SrCd2As2 (P-3m1)
functional: DFT-PBEsol
frequency of the lowest Γ-point optical mode (negative values denote imaginary frequencies): 61.71 cm-1

TaW (Cmmm), ε_biax = +1.2% in the (001) plane
functional: PET-OMat-S (machine-learned potential)
frequency of the lowest Γ-point optical mode (negative values denote imaginary frequencies): 134.1 cm-1

α-SnO (P4/nmm), +2.4% biaxial strain in the (001) plane
functional: PBE+D3(BJ)
frequency of the lowest Γ-point optical mode (negative values denote imaginary frequencies): 104.0 cm-1

AlI3, sheet
functional: DFT-r2SCAN
frequency of the lowest Γ-point optical mode (negative values denote imaginary frequencies): 50.70 cm-1

ZnTe (F-43m), -2% biaxial strain in the (110) plane
functional: DFT-PBE
frequency of the lowest Γ-point optical mode (negative values denote imaginary frequencies): 172.4 cm-1

Ga6AsN5 (P31m)
functional: GFN1-xTB (tight binding)
frequency of the lowest Γ-point optical mode (negative values denote imaginary frequencies): 84.32 cm-1

Si5Ge3 (P-43m), -1.5% uniaxial strain along [110]
functional: SevenNet-0 (machine-learned potential)
frequency of the lowest Γ-point optical mode (negative values denote imaginary frequencies): 117.7 cm-1

In2PAs (R3m)
functional: PBE+D3(BJ)
frequency of the lowest Γ-point optical mode (negative values denote imaginary frequencies): 44.77 cm-1

CaPbSn2O6 (Pmm2)
functional: SevenNet-l3i5 (machine-learned potential)
frequency of the lowest Γ-point optical mode (negative values denote imaginary frequencies): 15.71 cm-1

Si2GeN4 (P21/m), +2% uniaxial strain along [010]
functional: PET-OMAD-S+D3(BJ) (machine-learned potential)
frequency of the lowest Γ-point optical mode (negative values denote imaginary frequencies): 127.9 cm-1

YScInN3 (I4mm)
functional: DFT-r2SCAN
frequency of the lowest Γ-point optical mode (negative values denote imaginary frequencies): 114.4 cm-1

Ba2TeSeO6 (Pm)
functional: SevenNet-l3i5 (machine-learned potential)
frequency of the lowest Γ-point optical mode (negative values denote imaginary frequencies): 47.21 cm-1